First-principles data

1. tetragonal Sn4Au2Ba [P42/mnm, No. 136]: r²SCAN CIELAB lightness L* 87, a* 0.00, CIE b* 1, C* 1
2. tetragonal W4Ta3 [I4/mmm, No. 139]: r²SCAN CIELAB lightness L* 78, a* 1, CIE b* 3, C* 3
3. Mg2Pt2Al3 [C2/m]: r²SCAN CIELAB lightness L* 80, a* 1, CIE b* 3, C* 4
4. cubic ZnPtPdMg [F-43m, No. 216]: r²SCAN CIELAB lightness L* 81, a* 2, CIE b* 6, C* 6